Computed values

When Si: silicon with 1 In and 2 Si added, in charge state +2, structure dcfeae is calculated with PBEsol, the net change in energy since the start is -0.41 eV.